Simulation summary

r2SCAN on HSE06 geometries predicts that the S–vacancy complex (S_As–V_Ga) in GaAs (charge -1, spin 1/2, about Cs symmetry, nucleus: As with 3 Ga at 2.43 to 2.47 Å, with the most spin, mean of 2 alike) has an eQV_zz/h at the ⁷⁵As nucleus of 39.9 MHz and an atomic spin population (Voronoi partitioning) of 0.240 electrons.